Ni6MgAlC2 (P4/mmm), at 15 GPa by PBE -> relative volume change -6.595 %
Nb3MoCo8 (P-4m2), at 12 GPa by PBE -> relative volume change -4.707 %
Ru2NiGe2Si (P3m1), at 12 GPa by PBEsol -> relative volume change -4.840 %
Sr2PbZrO6 (P4/mmm), at 3 GPa by PBEsol -> relative volume change -1.949 %